First-principles data

DFT-PBE run on cubic NaLi3Cl4 (Pm-3m) finished: enthalpy of mixing ΔH_mix from the Fm-3m end members LiCl and NaCl = 32.54 meV/atom